Relaxed structures from a DFT study of a free-standing 1.53 nm thick (111) film of Al2Sc (Fd-3m); 13 atomic layers, both faces Al-terminated and cut 1.64 Å above the next Sc layer

They can include metastable forms, forms that only their symmetry keeps from distorting, and reference structures, such as a clean host or a free molecule. Many lattices were held, and may come from another functional.

A film (15 Al and 6 Sc atoms), relaxed in PBEsol:
21
Lattice="5.3436 0 0 2.6718 4.6277 0 0 0 28.1" pbc="T T F"
Al 1.354 0.782 7.554
Al 3.989 0.782 7.554
Al 2.672 3.064 7.554
Sc 5.344 3.085 9.009
Al 0 0 9.69
Sc 2.672 1.543 10.3
Al 5.344 1.538 11.878
Al 4.004 3.858 11.878
Al 6.683 3.858 11.878
Sc 2.672 1.543 13.483
Al 5.344 3.085 14.05
Sc 0 0 14.617
Al 2.672 0.004 16.222
Al 1.339 2.312 16.222
Al 4.004 2.312 16.222
Sc 0 0 17.8
Al 2.672 1.543 18.41
Sc 5.344 3.085 19.091
Al 1.318 0.761 20.546
Al 4.026 0.761 20.546
Al 2.672 3.106 20.546

A film (15 Al and 6 Sc atoms), relaxed in r2SCAN:
21
Lattice="5.3436 0 0 2.6718 4.6277 0 0 0 28.1" pbc="T T F"
Al 1.352 0.781 7.531
Al 3.991 0.781 7.531
Al 2.672 3.066 7.531
Sc 5.344 3.085 8.983
Al 0 0 9.674
Sc 2.672 1.543 10.286
Al 5.344 1.538 11.87
Al 4.004 3.859 11.87
Al 6.684 3.859 11.87
Sc 2.672 1.543 13.488
Al 5.344 3.085 14.05
Sc 0 0 14.612
Al 2.672 0.005 16.23
Al 1.34 2.311 16.23
Al 4.004 2.311 16.23
Sc 0 0 17.814
Al 2.672 1.543 18.426
Sc 5.344 3.085 19.117
Al 1.32 0.762 20.569
Al 4.024 0.762 20.569
Al 2.672 3.104 20.569
